Computed values

Calculations on In4Ga4SeSTe6 in #6 with PET-MAD-S 1.6 (machine-learned potential) yield a polycrystalline transverse sound velocity of 1.673 km s⁻¹ and a Debye temperature (elastic) of 187.0 K.

Calculations on the Cr-Pd-Au compound CrPdAu2 in #123 with DFT (r2SCAN) yield a polycrystalline transverse sound velocity of 1.734 km s⁻¹ and a Debye temperature (elastic) of 230.1 K.